First-principles data

- LiAlS2 in P-3m1: LDA energy of formation -1.40 eV/atom
- Mo2TiWTe8 in Pmm2: PBEsol (remark: doubtful: it includes the strain energy of another functional's geometry) energy of formation -0.21 eV/atom
- ZnCs2GeTe4 in I-42m: HSE06 energy of formation -0.71 eV/atom
- Ga3InN4 in R3m: PET-OMat-S (machine-learned potential) energy of formation -0.32 eV/atom